First-principles data

| compound | space group | system | functional | result |
|---|---|---|---|---|
| Au3Ag2 | P4/m, #83 | neutral Au vacancy (V_Au) (next to 6 Ag and 6 Au), 30-atom host supercell | GGA-PBEsol | mean density of states in a window of roughly ±0.4 eV centred on EF 0.259 states/eV per atom |
| Ba2Ag3GaSn4 | P-4m2, #115 | - | SG4 | mean density of states in a window of roughly ±0.4 eV centred on EF 0.407 states/eV per atom |
| Sr3CaFe4O12 | Amm2, #38 | neutral Sr vacancy (V_Sr) (site 3 of 3), 40-atom host supercell | r2SCAN+rVV10 | mean density of states in a window of roughly ±0.4 eV centred on EF 0.204 states/eV per atom; spin polarisation in the vicinity of the Fermi level -5.55 %; maximum spin magnetic moment on a single atom 3.172 μB |
| Y2Sc2BiTe3 | Cmmm | - | DFT-LDA | mean density of states in a window of roughly ±0.4 eV centred on EF 0.589 states/eV per atom; energy relative to the composition-weighted average of Sc4BiTe3 and Y4BiTe3 in their Cmmm forms 22.03 meV atom⁻¹ |
| MnFePt2Ni4 | C2/m, #12 | Zn on the Fe site (Zn_Fe), substitution level 1/4 | r²SCAN | mean density of states in a window of roughly ±0.4 eV centred on EF 0.820 states/eV per atom; spin polarisation in the vicinity of the Fermi level -54.72 %; M_tot per cell 38.63 μB; maximum spin magnetic moment on a single atom 3.719 μB |
| La4IrPdTe2 | P2/m, #10 | - | r2SCAN+SOC | mean density of states in a window of roughly ±0.4 eV centred on EF 0.607 states/eV per atom |
| Mg2PtGaO6 | R3, #146 | Ge on the Ga site (Ge_Ga), substitution level 1/4 | r2SCAN+D3(BJ) | mean density of states in a window of roughly ±0.4 eV centred on EF 0.388 states/eV per atom |
| Ca6Ir6AlGa2 | Immm | - | HSE | mean density of states in a window of roughly ±0.4 eV centred on EF 0.293 states/eV per atom |
| YSc2Zn | P4/mmm, #123 | neutral Y antisite on the Zn site (Y_Zn), 32-atom host supercell | r²SCAN | mean density of states in a window of roughly ±0.4 eV centred on EF 1.185 states/eV per atom |
| SrYGa | P4/nmm, #129 | neutral interstitial H (H_i), 24-atom host supercell | GGA-PBEsol | mean density of states in a window of roughly ±0.4 eV centred on EF 0.669 states/eV per atom |
| LaTiAlGe2 | I-4m2 | W substituting for Ti, 1 in 5 | HSE | mean density of states in a window of roughly ±0.4 eV centred on EF 0.468 states/eV per atom |
| Pt4BiSb3As4 | R3, #146 | - | r²SCAN | mean density of states in a window of roughly ±0.4 eV centred on EF 0.129 states/eV per atom; energy relative to the composition-weighted average of PtSbAs and PtBiAs in their P213 forms 6.078 meV atom⁻¹ |
| Sn3CdTe4 | Cmmm, #65 | - | GGA-PBEsol | mean density of states in a window of roughly ±0.4 eV centred on EF 0.233 states/eV per atom; GH 22.41 GPa; VRH Young's modulus 58.42 GPa; Poisson's ratio (Hill) 0.304; longitudinal acoustic velocity (polycrystalline average) 3.414 km/s; S-wave velocity of the polycrystalline material 1.813 km/s |
| Ti2Nb2C3N | R-3m, #166 | Mn on the Ti site (Mn_Ti), substitution level 1/8 | GGA-PBEsol | mean density of states in a window of roughly ±0.4 eV centred on EF 0.351 states/eV per atom |
| Ni3Si | Pm-3m | - | HSE | mean density of states in a window of roughly ±0.4 eV centred on EF 0.411 states/eV per atom |
| ordered Mg0.75Zn0.25La | P4/mmm, #123 | - | DFT-LDA | mean density of states in a window of roughly ±0.4 eV centred on EF 0.975 states/eV per atom |
| W2TiMoS8 | P3m1, #156 | - | rVV10 | mean density of states in a window of roughly ±0.4 eV centred on EF 0.161 states/eV per atom |
| TiNbWAl9 | Cm, #8 | Ta on the Nb site (Ta_Nb), substitution level 1/5 | r2SCAN+SOC | mean density of states in a window of roughly ±0.4 eV centred on EF 0.220 states/eV per atom |
| Zr4C2SbS | P-6m2 | neutral Zr vacancy (site 2 of 2), 32-atom cell | r2SCAN+SOC | mean density of states in a window of roughly ±0.4 eV centred on EF 0.364 states/eV per atom |
| Sc2IrInO8 | Cmmm, #65 | neutral Ir antisite on the Sc site (Ir_Sc), 24-atom host supercell | MVS | mean density of states in a window of roughly ±0.4 eV centred on EF 0.479 states/eV per atom |
| Nb3S4 | P6_3/m, #176 | - | AM05 | mean density of states in a window of roughly ±0.4 eV centred on EF 0.442 states/eV per atom |
| Sc5SbTe4 | I4/m, #87 | neutral Sc vacancy (V_Sc) (next to 2 Sb and 4 Te), 30-atom host supercell | r²SCAN | mean density of states in a window of roughly ±0.4 eV centred on EF 0.620 states/eV per atom |
| BaRh6Ge4 | P-6m2, #187 | neutral Ge vacancy (V_Ge) (9-fold site), 33-atom host supercell | r2SCAN+SOC | mean density of states in a window of roughly ±0.4 eV centred on EF 0.609 states/eV per atom |
| Ta2W3Mo2 | C2/m, #12 | Hf on the Ta site (Hf_Ta), substitution level 1/8 | r2SCAN+rVV10+SOC | mean density of states in a window of roughly ±0.4 eV centred on EF 0.555 states/eV per atom |